Computed values

GGA-PBEsol predicts that CaPd2AsP3 (space group Imm2, #44) (+2.4% biaxial strain in the (001) plane, other dimensions held) has an energy relative to the unstrained structure of 15.49 meV atom⁻¹ and a direction-averaged in-plane stress σ_ip (positive for tension) of 4.984 GPa.

r²SCAN predicts that Sc3AgGa2 (space group P4/mmm, #123) has a ρ of 5.536 g/cm^3, a mean nearest-neighbour (NN) spacing of 2.901 Å, a cell parameter a of 3.359 Å, a lattice parameter c of 10.16 Å and an average distance from the Ag site to its 8 nearest neighbors of 2.953 Å.

LDA predicts that Ni2AuSi (space group P4/mmm) (on the lattice of Ni2AuGa) has an average electron speed at the Fermi level of 3.185 10⁵ m/s.

GGA-PBEsol predicts that SrMg2As2 (space group I4/mmm, #139) has an optical constant k at λ = 193 nm of 2.135.